First-principles data

Ba1 Cu2 In1 (101̄0) (space group P6₃/mmc, No. 194), 3.9 Å film by MACE-MPA-0 (machine-learned potential) -> surface energy 0.8 J/m²
In1 Pt2 Y1 (100) (space group P2₁/m, No. 11), 10.5 Å film by PBEsol -> surface energy 1.0 J/m²
Ni3 Pt1 (112̄0) (space group R3̄m, No. 166), 6.5 Å film by r2SCAN -> surface energy 2.2 J/m²
In2 N4 Sc1 Y1 (100) (space group I4̄m2, No. 119), 4.7 Å film by PBEsol -> surface energy 0.9 J/m²
V2Fe (space group P-3m1), (11-20) surface, 8.1 Å film by PET-OMat-S (machine-learned potential) -> surface energy 2.7 J/m²
Ni2Zr3Ge4 (space group C2/m), (010) surface, 8.0 Å film by PET-OMat-S (machine-learned potential) -> surface energy 1.5 J/m²
Pd5 Sc4 Zr1 (110) (space group P4/mmm, No. 123), 9.1 Å film by rev-vdW-DF2 (remark: doubtful: it includes the strain energy of another functional's geometry) -> surface energy 1.4 J/m²
Co3 Ni6 Pd1 (010) (space group P2₁/m, No. 11), 3.5 Å film by r2SCAN -> surface energy 2.3 J/m²
Ag4 La5 Y1 (110) (space group P4/mmm, No. 123), 10.6 Å film by r2SCAN -> surface energy 0.8 J/m²
Ga1 Ru3 Ti2 (101̄0) (space group P3̄m1, No. 164), 7.4 Å film by r2SCAN -> surface energy 2.8 J/m²
In1 Pd2 Ti2 (100) (space group P4/mbm, No. 127), 14.7 Å film by r2SCAN -> surface energy 1.9 J/m²
IrRhZnGa (space group F-43m), (110) surface, 8.5 Å film by HSE12 (remark: doubtful: it includes the strain energy of another functional's geometry) -> surface energy 2.1 J/m²
Ga1 Pd2 Sn1 Sr1 (100) (space group P4/nmm, No. 129), 6.9 Å film by PET-MAD-S 1.6 (machine-learned potential) -> surface energy 0.9 J/m²
Sc2AlSi2 (space group P4/mbm), (100) surface, 13.1 Å film by r²SCAN+rVV10 (remark: doubtful: it includes the strain energy of another functional's geometry) -> surface energy 1.7 J/m²
SrMgZn2Ge2 (space group P-3m1), (11-20) surface, 8.6 Å film by PBEsol -> surface energy 0.7 J/m²
Al1 Ba1 Cu2 (112̄0) (space group R3̄m, No. 166), 12.8 Å film by PBEsol -> surface energy 1.0 J/m²
Ba1 Co2 Ge2 (100) (space group I4/mmm, No. 139), 7.9 Å film by PBEsol -> surface energy 1.1 J/m²
Ti2CoIn (space group C2/m), (100) surface, 12.3 Å film by r²SCAN+rVV10 -> surface energy 2.0 J/m²
Ge2 La1 Rh1 (001) (space group Cmcm, No. 63), 6.5 Å film by r²SCAN+D3(BJ)-ATM -> surface energy 1.3 J/m²
Ga1 Mg1 (112̄0) (space group P6̄m2, No. 187), 6.3 Å film by HSE06 (remark: doubtful: it includes the strain energy of another functional's geometry) -> surface energy 0.7 J/m²
N1 Ti3 Zn2 (001) (space group P4₁32, No. 213), 6.8 Å film by LDA (remark: doubtful: it includes the strain energy of another functional's geometry) -> surface energy 2.5 J/m²
Ta4W3Mo4 (space group C2/m), (110) surface, 8.9 Å film by MACE-MPA-0 (machine-learned potential) -> surface energy 3.0 J/m²
C1 N2 Zr8 (010) (space group C2/m, No. 12), 3.8 Å film by r2SCAN -> surface energy 2.0 J/m²
rock-salt silver fluoride (001) (space group Fm3̄m, No. 225), 9.8 Å film by PET-MAD-S 1.6 (machine-learned potential) -> surface energy 0.3 J/m²
Fe1 Mn1 Si2 (100) (space group P2₁, No. 4), 4.4 Å film by PET-OMat-S (machine-learned potential) -> surface energy 2.1 J/m²
Sc3 Y4 (101) (space group I4/mmm, No. 139), 10.2 Å film by PET-OMat-S (machine-learned potential) -> surface energy 0.9 J/m²
Au8AgZn6 (space group R-3), (0001) surface, 10.6 Å film by r²SCAN+SOC (remark: doubtful: it includes the strain energy of another functional's geometry) -> surface energy 0.8 J/m²
Al6 Co2 Ni3 Pt1 (100) (space group P2/m, No. 10), 18.3 Å film by r2SCAN -> surface energy 2.0 J/m²
Au1 Si1 Y1 (001) (space group Pnma, No. 62), 15.4 Å film by SevenNet-0 (machine-learned potential) -> surface energy 1.2 J/m²
Nb1 Rh1 (101) (space group P4/mmm, No. 123), 11.4 Å film by HSE12s+SOC (remark: doubtful: it includes the strain energy of another functional's geometry) -> surface energy 2.3 J/m²
Sn2 Ta1 (101) (space group I4/mcm, No. 140), 6.5 Å film by r²SCAN+SOC (remark: doubtful: the cells may differ in a second way, such as a distortion that only some of them made, so their differences needn't come from the stated change) -> surface energy 1.1 J/m²
Ba1 Mg1 O2 (100) (space group P4/nmm, No. 129), 7.8 Å film by PBEsol -> surface energy 0.9 J/m²